DFT results

r2SCAN+rVV10 gives a film of bct indium (110) on hexagonal ruthenium (0001), coincidence cell 2 a work of separation per unit area of 2.91 J/m², a shortest distance across the interface of 2.70 Å and a work function of In minus that of Ru of -1.12 eV. r2SCAN+rVV10 predicts that a film of niobium (110) on TiO2-terminated barium titanate (001) (cubic perovskite structure) (remark: this method failed a lab check: a work of adhesion's change between two substrates) has an interface separation energy of 3.13 J/m², a work of adhesion Wad (at most 2γ_metal) of 3.13 J/m² and a contact angle of 74.8 degrees. r2SCAN+rVV10 gives a film of cubic boron arsenide (111)A on trigonal praseodymium oxysulfide (0001), coincidence cell 2 a work of separation per unit area of 1.57 J/m², a shortest distance across the interface of 1.42 Å and an interface dipole (ID) of 1.07 eV. r2SCAN+rVV10 gives a film of cubic vanadium nitride (100) on anti-K2NiF4-type Ca4Bi2O (001) (remark: this method failed a lab check: work of separation) a work of separation per unit area of 0.967 J/m². r2SCAN+rVV10 gives a film of B2 thorium monotelluride (100) on orthorhombic cobalt monoboride (110), coincidence cell 3 a work of separation per unit area of 4.94 J/m², a shortest distance across the interface of 2.58 Å and a work function of ThTe minus that of CoB of -1.33 eV. r2SCAN+rVV10 predicts that a film of cubic lanthanum hafnate (110) on orthorhombic indium monosulfide (100) has a work of separation per unit area of 1.09 J/m², a shortest distance across the interface of 2.06 Å and an interface dipole (ID) of -1.91 eV. r2SCAN+rVV10 predicts that a film of cubic scandium trialuminide (100) on cubic Laves phase LuIr2 (100) has a work of separation per unit area of 3.81 J/m², a shortest distance across the interface of 2.42 Å and a work function of ScAl3 minus that of LuIr2 of -0.399 eV. r2SCAN+rVV10 predicts that I4/mmm Rb2HgO2(001) on Fm-3m CaS(100) has a work of separation per unit area of 0.446 J/m², a shortest distance across the interface of 2.78 Å and an interface dipole (ID) of -3.66 eV. r2SCAN+rVV10 gives I4/mcm Pt3Ge(112) on Im-3m W(110) a work of separation per unit area of 4.98 J/m², a shortest distance across the interface of 2.64 Å and a work function of Pt3Ge minus that of W of 0.188 eV. r2SCAN+rVV10 gives a film of hexagonal cadmium selenide (11-20) on hexagonal magnesium telluride (10-10) a work of separation per unit area of 0.457 J/m², a shortest distance across the interface of 2.56 Å and an interface dipole (ID) of -0.191 eV. r2SCAN+rVV10 predicts that P63/mcm Nb5N6(0001) on Fddd TiGe2(010) has a work of separation per unit area of 2.24 J/m², a shortest distance across the interface of 2.74 Å and a work function of Nb5N6 minus that of TiGe2 of -1.09 eV. r2SCAN+rVV10 predicts that a film of indium (101) on ceria (111) (fluorite structure) (remark: this method failed a lab check: a work of adhesion's change between two substrates) has an interface separation energy of 0.920 J/m², a work of adhesion Wad (at most 2γ_metal) of 0.921 J/m² and a contact angle of 38.5 degrees. r2SCAN+rVV10 predicts that a film of fcc cobalt (111) on body-centered cubic molybdenum (111) has a work of separation per unit area of 4.14 J/m², a shortest distance across the interface of 2.42 Å and a work function of Co minus that of Mo of 0.990 eV. r2SCAN+rVV10 predicts that a film of face-centered cubic aluminum (110) on rhombohedral NaInS2 (10-14) (remark: this method failed a lab check: work of separation) has a work of separation per unit area of 0.699 J/m². r2SCAN+rVV10 gives a film of tetragonal diiron boride (001) on MgCu2-type YNi2 (100) a work of separation per unit area of 4.34 J/m², a shortest distance across the interface of 1.97 Å and a work function of Fe2B minus that of YNi2 of 1.43 eV. r2SCAN+rVV10 gives a film of tetragonal dysprosium oxytelluride (102) on orthorhombic dicalcium silicide (001) a work of separation per unit area of 0.936 J/m², a shortest distance across the interface of 2.26 Å and an interface dipole (ID) of -0.545 eV. r2SCAN+rVV10 gives a film of tetragonal pentamolybdenum trisilicide (110) on orthorhombic LaRh (111) a work of separation per unit area of 3.05 J/m², a shortest distance across the interface of 2.29 Å and a work function of Mo5Si3 minus that of LaRh of 1.66 eV. r2SCAN+rVV10 predicts that a film of B1 lutetium nitride (100) on cubic aluminum phosphide (100) has a work of separation per unit area of 1.71 J/m², a shortest distance across the interface of 1.87 Å and an interface dipole (ID) of -1.88 eV. r2SCAN+rVV10 gives F-43m BAs(111)B on P-3m1 La2O3(0001) a work of separation per unit area of 1.29 J/m², a shortest distance across the interface of 1.34 Å and an interface dipole (ID) of 1.97 eV. r2SCAN+rVV10 gives Im-3m Ta(100) on P-6m2 WC(10-10) a work of separation per unit area of 5.44 J/m², a shortest distance across the interface of 2.07 Å and a work function of Ta minus that of WC of -1.28 eV. r2SCAN+rVV10 predicts that P63/mmc BN(0001) on F-43m InP(111)A, fit 3 has a work of separation per unit area of 0.404 J/m², a shortest distance across the interface of 2.85 Å and an interface dipole (ID) of -0.776 eV. r2SCAN+rVV10 predicts that a film of hexagonal titanium (0001) on tetragonal strontium peroxide (001) (remark: this method failed a lab check: work of separation) has a work of separation per unit area of 8.55 J/m². r2SCAN+rVV10 gives a film of cubic lanthanum hexaboride (111) on tetragonal AlInAs2 (100) [zincblende (110)] (remark: this method failed a lab check: work of separation) a work of separation per unit area of 0.765 J/m². r2SCAN+rVV10 gives a film of pyrite-type palladium diantimonide (100) on face-centered cubic aluminum (100) a work of separation per unit area of 1.44 J/m², a shortest distance across the interface of 2.56 Å and a work function of PdSb2 minus that of Al of 0.471 eV.